First-principles data

Task: estimate the harmonic transition-state theory on optB88-vdW//rev-vdW-DF2 result for the reaction Ru(PhEt)(chd)* → Ru(cyclo[C(CHCH3)CHCHCHCHCH])(chd)* + H* on Ru(0001) precovered with 0.6 PhEt per nm² (1.59 nm² cell, PhEt: ethylbenzene, chd: 1,3-cyclohexadiene) (remark: the same calculation in rev-vdW-DF2 missed its lab check on clean surfaces' barriers; any barrier to entering the layer is left out; may be too fast, as any rise to the separated fragments isn't counted).
Answer: log10 of the reactive uptake coefficient at 300 °C, excluding site blocking by the layer 0.0

Q: What does harmonic transition-state theory on optB88-vdW//rev-vdW-DF2 give for the dissociation of adsorbed CH3CH2OH into adsorbed CH3CHOH and H on Br-precovered Mo(110) (5.3 Br atoms per nm²) (A = 1.12 nm²) (remark: the same calculation in rev-vdW-DF2 missed its lab check on clean surfaces' barriers; the barrier may be too high, as the path starts above the reactants' lowest state; the layer rearranges into a higher form than its reference, and a lower one may exist; any barrier to entering the layer is left out)?
A: The log10 of the reactive uptake coefficient at 300 °C, excluding site blocking by the layer is -5.1.

Q: What does harmonic transition-state theory on optB88-vdW//rev-vdW-DF2 give for the reaction Mo(CO)6* → Mo(CO)5* + CO* on Si-terminated tetragonal MoSi2(112) precovered with 15.7 Si per nm² (A = 1.65 nm²) (remark: the same calculation in rev-vdW-DF2 missed its lab check on clean surfaces' barriers; the barrier may be far too high, as the path may not begin at the reactant's lowest pose; the surface itself rearranges; the layer rearranges into a lower form than its reference; the search may have missed a lower arrangement of the layer; the layer is metastable; the barrier may be far too high, as the top wasn't joined to the reactant; no saddle, as the path falls straight to the products)?
A: The log10 of the reactive sticking probability at 300 °C is 0.0.

Q: What does harmonic transition-state theory on r2SCAN+rVV10//rev-vdW-DF2 give for the H-transfer step from adsorbed AlH2F to the Rh(111) surface, AlH2F* → AlHF* + H* (remark: the same calculation in rev-vdW-DF2 missed its lab check on barriers; the slab's lower magnetic state isn't used)?
A: The log10 of the reactive sticking probability at 300 °C is 0.0.

Task: estimate the harmonic transition-state theory on RPBE//rev-vdW-DF2 result for the reaction Ir(MeCp)(chd)* → Ir(cyclo[CH2CHCHCHCHCH])(MeCp)* + H* on Ir(111) precovered with 5.0 O per nm² (1.61 nm² cell, chd: 1,3-cyclohexadiene) (remark: any barrier to entering the layer is left out; may be too fast, as any rise to the separated fragments isn't counted).
Answer: log10 of the reactive uptake coefficient at 300 °C, excluding site blocking by the layer -8.2